Q: What does Boltzmann equation in PET-MAD, on a structure that the potential relaxed and DFT didn't give for tetragonal La3BiThO4Te in P4/nmm (temperature: 300)?
A: The off-diagonal share of the lattice thermal conductivity at 300 K in an MLIP-based BTE calculation is 2.90 %, the proportion of heat-carrying phonon scattering due to 4-phonon interactions at 300 K (Peierls-Boltzmann equation, machine-learning force field) is 9.7 %, the κ-weighted median phonon MFP (MLIP, BTE, 300 K) is 29.3 nm, the lattice thermal conductivity κa at 300 K (Boltzmann transport, ML potential) is 9.60 W m-1 K-1, the MLIP-BTE κl ∥ b at 300 K is 9.60 W m-1 K-1 and the lattice contribution to the c-axis thermal conductivity at 300 K from Boltzmann transport theory with a machine learning potential (MLP) is 1.93 W m-1 K-1.

Q: What does Boltzmann equation in PET-MAD, on a structure that the potential relaxed and DFT didn't give for monoclinic CsInSb2As2 in C2 (temperature: 300)?
A: The off-diagonal share of the lattice thermal conductivity at 300 K in an MLIP-based BTE calculation is 3.95 %, the proportion of heat-carrying phonon scattering due to 4-phonon interactions at 300 K (Peierls-Boltzmann equation, machine-learning force field) is 14.0 %, the κ-weighted median phonon MFP (MLIP, BTE, 300 K) is 16.3 nm, the lattice thermal conductivity κa at 300 K (Boltzmann transport, ML potential) is 1.53 W m-1 K-1, the MLIP-BTE κl ∥ b at 300 K is 0.88 W m-1 K-1 and the lattice contribution to the c-axis thermal conductivity at 300 K from Boltzmann transport theory with a machine learning potential (MLP) is 0.39 W m-1 K-1.

Q: What does Boltzmann equation in PET-MAD, on a structure that the potential relaxed and DFT didn't give for tetragonal MgBeSi2As4 in I-4 (temperature: 300)?
A: The off-diagonal share of the lattice thermal conductivity at 300 K in an MLIP-based BTE calculation is 0.20 %, the proportion of heat-carrying phonon scattering due to 4-phonon interactions at 300 K (Peierls-Boltzmann equation, machine-learning force field) is 9.7 %, the κ-weighted median phonon MFP (MLIP, BTE, 300 K) is 267.9 nm, the lattice thermal conductivity κa at 300 K (Boltzmann transport, ML potential) is 36.59 W m-1 K-1, the MLIP-BTE κl ∥ b at 300 K is 36.59 W m-1 K-1 and the lattice contribution to the c-axis thermal conductivity at 300 K from Boltzmann transport theory with a machine learning potential (MLP) is 33.65 W m-1 K-1.

Q: What does Boltzmann equation in PET-MAD, on a structure that the potential relaxed and DFT didn't give for CdZnSb4 in P212121 (temperature: 300)?
A: The off-diagonal share of the lattice thermal conductivity at 300 K in an MLIP-based BTE calculation is 2.63 %, the proportion of heat-carrying phonon scattering due to 4-phonon interactions at 300 K (Peierls-Boltzmann equation, machine-learning force field) is 10.8 %, the κ-weighted median phonon MFP (MLIP, BTE, 300 K) is 131.5 nm, the lattice thermal conductivity κa at 300 K (Boltzmann transport, ML potential) is 3.08 W m-1 K-1, the MLIP-BTE κl ∥ b at 300 K is 3.11 W m-1 K-1 and the lattice contribution to the c-axis thermal conductivity at 300 K from Boltzmann transport theory with a machine learning potential (MLP) is 2.43 W m-1 K-1.

Task: estimate the Boltzmann equation in PET-MAD, on a structure that the potential relaxed and DFT didn't result for orthorhombic nickel palladium sulfide NiPdS2 in Pmmm (temperature: 300).
Answer: off-diagonal share of the lattice thermal conductivity at 300 K in an MLIP-based BTE calculation 0.18 %, proportion of heat-carrying phonon scattering due to 4-phonon interactions at 300 K (Peierls-Boltzmann equation, machine-learning force field) 8.3 %, κ-weighted median phonon MFP (MLIP, BTE, 300 K) 105.3 nm, lattice thermal conductivity κa at 300 K (Boltzmann transport, ML potential) 44.44 W m-1 K-1, MLIP-BTE κl ∥ b at 300 K 42.18 W m-1 K-1 and lattice contribution to the c-axis thermal conductivity at 300 K from Boltzmann transport theory with a machine learning potential (MLP) 28.53 W m-1 K-1

Q: What does Boltzmann equation in PET-MAD, on a structure that the potential relaxed and DFT didn't give for TlAg2Ga3Al4S12 in P21 (temperature: 300)?
A: The off-diagonal share of the lattice thermal conductivity at 300 K in an MLIP-based BTE calculation is 46.00 %, the proportion of heat-carrying phonon scattering due to 4-phonon interactions at 300 K (Peierls-Boltzmann equation, machine-learning force field) is 14.0 %, the κ-weighted median phonon MFP (MLIP, BTE, 300 K) is 3.1 nm, the lattice thermal conductivity κa at 300 K (Boltzmann transport, ML potential) is 0.42 W m-1 K-1, the MLIP-BTE κl ∥ b at 300 K is 0.53 W m-1 K-1 and the lattice contribution to the c-axis thermal conductivity at 300 K from Boltzmann transport theory with a machine learning potential (MLP) is 0.43 W m-1 K-1.

Q: What does Boltzmann equation in PET-MAD, on a structure that the potential relaxed and DFT didn't give for cubic magnesium beryllium selenide MgBe3Se4 in P-43m (temperature: 300)?
A: The off-diagonal share of the lattice thermal conductivity at 300 K in an MLIP-based BTE calculation is 0.97 %, the proportion of heat-carrying phonon scattering due to 4-phonon interactions at 300 K (Peierls-Boltzmann equation, machine-learning force field) is 7.0 %, the κ-weighted median phonon MFP (MLIP, BTE, 300 K) is 103.0 nm, the lattice thermal conductivity κa at 300 K (Boltzmann transport, ML potential) is 30.82 W m-1 K-1, the MLIP-BTE κl ∥ b at 300 K is 30.82 W m-1 K-1 and the lattice contribution to the c-axis thermal conductivity at 300 K from Boltzmann transport theory with a machine learning potential (MLP) is 30.82 W m-1 K-1.

Task: estimate the Boltzmann equation in PET-MAD, on a structure that the potential relaxed and DFT didn't result for orthorhombic lutetium bismuth titanium oxide LuBiTiO5 in Pnma (temperature: 300).
Answer: off-diagonal share of the lattice thermal conductivity at 300 K in an MLIP-based BTE calculation 33.48 %, proportion of heat-carrying phonon scattering due to 4-phonon interactions at 300 K (Peierls-Boltzmann equation, machine-learning force field) 15.7 %, κ-weighted median phonon MFP (MLIP, BTE, 300 K) 9.3 nm, lattice thermal conductivity κa at 300 K (Boltzmann transport, ML potential) 1.33 W m-1 K-1, MLIP-BTE κl ∥ b at 300 K 2.85 W m-1 K-1 and lattice contribution to the c-axis thermal conductivity at 300 K from Boltzmann transport theory with a machine learning potential (MLP) 1.31 W m-1 K-1

Q: What does Boltzmann equation in PET-MAD, on a structure that the potential relaxed and DFT didn't give for rhombohedral lutetium copper scandium oxide LuCu2ScO4 in R-3m (temperature: 300)?
A: The off-diagonal share of the lattice thermal conductivity at 300 K in an MLIP-based BTE calculation is 1.29 %, the proportion of heat-carrying phonon scattering due to 4-phonon interactions at 300 K (Peierls-Boltzmann equation, machine-learning force field) is 9.8 %, the κ-weighted median phonon MFP (MLIP, BTE, 300 K) is 99.3 nm, the lattice thermal conductivity κa at 300 K (Boltzmann transport, ML potential) is 13.35 W m-1 K-1, the MLIP-BTE κl ∥ b at 300 K is 13.35 W m-1 K-1 and the lattice contribution to the c-axis thermal conductivity at 300 K from Boltzmann transport theory with a machine learning potential (MLP) is 12.88 W m-1 K-1.

Q: What does Boltzmann equation in PET-MAD, on a structure that the potential relaxed and DFT didn't give for tetragonal HfGeO4 in I4_1/a (temperature: 300, grain: 20)?
A: The off-diagonal share of the lattice thermal conductivity at 300 K in an MLIP-based BTE calculation is 2.82 %, the proportion of heat-carrying phonon scattering due to 4-phonon interactions at 300 K (Peierls-Boltzmann equation, machine-learning force field) is 1.8 %, the κ-weighted median phonon MFP (MLIP, BTE, 300 K) is 46.8 nm, the lattice thermal conductivity κa at 300 K (Boltzmann transport, ML potential) is 13.72 W m-1 K-1, the MLIP-BTE κl ∥ b at 300 K is 13.72 W m-1 K-1 and the lattice contribution to the c-axis thermal conductivity at 300 K from Boltzmann transport theory with a machine learning potential (MLP) is 8.47 W m-1 K-1.

Task: estimate the Boltzmann equation in PET-MAD, on a structure that the potential relaxed and DFT didn't result for cubic cesium lead oxide Cs2Pb2O3 in I2_13 (temperature: 300).
Answer: off-diagonal share of the lattice thermal conductivity at 300 K in an MLIP-based BTE calculation 18.55 %, proportion of heat-carrying phonon scattering due to 4-phonon interactions at 300 K (Peierls-Boltzmann equation, machine-learning force field) 8.4 %, κ-weighted median phonon MFP (MLIP, BTE, 300 K) 24.5 nm, lattice thermal conductivity κa at 300 K (Boltzmann transport, ML potential) 0.94 W m-1 K-1, MLIP-BTE κl ∥ b at 300 K 0.94 W m-1 K-1 and lattice contribution to the c-axis thermal conductivity at 300 K from Boltzmann transport theory with a machine learning potential (MLP) 0.94 W m-1 K-1

Task: estimate the Boltzmann equation in PET-MAD, on a structure that the potential relaxed and DFT didn't result for monoclinic rubidium aluminum oxide Rb5AlO4 in P2_1/c (temperature: 300).
Answer: off-diagonal share of the lattice thermal conductivity at 300 K in an MLIP-based BTE calculation 45.98 %, proportion of heat-carrying phonon scattering due to 4-phonon interactions at 300 K (Peierls-Boltzmann equation, machine-learning force field) 11.1 %, κ-weighted median phonon MFP (MLIP, BTE, 300 K) 6.4 nm, lattice thermal conductivity κa at 300 K (Boltzmann transport, ML potential) 0.54 W m-1 K-1, MLIP-BTE κl ∥ b at 300 K 0.54 W m-1 K-1 and lattice contribution to the c-axis thermal conductivity at 300 K from Boltzmann transport theory with a machine learning potential (MLP) 0.57 W m-1 K-1